Computed values

| crystal | space group | system | experiment | theory | remark | computed VBM–CBM gap [eV] |
|---|---|---|---|---|---|---|
| Ir2Se2BrCl | P2/m | start: r²SCAN | - | GW (G₀W₀@r2SCAN) | - | 1.92 |
| Na2BaHfSi2O8 | P-3 | - | - | DD-RSH-CAM with spin-orbit coupling | - | 7.98 |
| CaLaFeO4 | I4mm | - | - | r2SCAN | - | 1.71 |
| K2PtP2 | Cmcm | - | - | HSE06 | - | 0.00 |
| NaV2F6 | P-31m | - | - | r2SCAN+rVV10 | - | 0.00 |
| RaSr2I6 | P-31m | - | - | DD-RSH-CAM with spin-orbit coupling | - | 6.10 |
| HgZn(SCN)4 | I-4 | - | - | HSE06 | - | 3.64 |
| HZO (HfZrO4) | Cmmm | - | - | r2SCAN | - | 4.20 |
| SmZn4As4 | P-3m1 | - | - | r2SCAN | 4f levels left out | 0.00 |
| CsKCuP | Ama2 | - | - | HSE06 | - | 1.87 |
| Tl4GeTe3 | Cc | - | - | HSE06 | - | 0.65 |
| TiV2H6 | I4/mmm | - | - | HSE06 | - | 0.00 |
| FeOCl·4H2O | P4/m | - | - | r2SCAN+rVV10 | - | 1.41 |
| BaAlSbO | P63mc | - | - | HSE06 | - | 2.12 |
| SbOF | P21/m | - | - | HSE06 | - | 4.39 |
| Pd2CdAs | Cmcm | - | - | r2SCAN | - | 0.00 |
| Cs2Ca3Ge8 | C2/m | - | - | HSE06 | - | 1.32 |
| AFI-type aluminum phosphate | - | - | AlPO4 (phase not stated): optical gap = 8.1 eV | HSE06 | - | 7.39 |
| Y2NbReN6 | Pc | - | - | DD-r2SCANH with spin-orbit coupling | - | 1.83 |
| Li4LuO2F3 | R3m | - | - | HSE06 | - | 6.32 |
| NaLi3Ba | Cm | - | - | r2SCAN | - | 0.00 |
| LiAlS2 | R-3m | - | - | HSE06 | - | 3.51 |
| N2O3 | P21/m | - | - | HSE06 | - | 2.15 |
| NaNO3 | P-1 | - | - | DD-r2SCANH | - | 8.91 |
| Bi2O2(SeO3) | Aem2 | - | - | r2SCAN | - | 3.26 |
| NaLiS | Pnma | - | - | DD-r2SCANH | - | 5.67 |
| Ag2P3 | C2/m | - | - | HSE06 | - | 1.02 |
| Cs2Zn3TeS3 | C2 | - | - | HSEsol | - | 3.36 |
| RbLaF4 | Pnma | - | - | HSE06 | - | 9.03 |
| Lu5Ta3O6N6 | P1 | - | - | HSE06 | - | 3.70 |
| NbIrAl | P-62m | - | - | r2SCAN | - | 0.00 |
| Li9Sn2Si | P-3m1 | - | - | r2SCAN | - | 0.00 |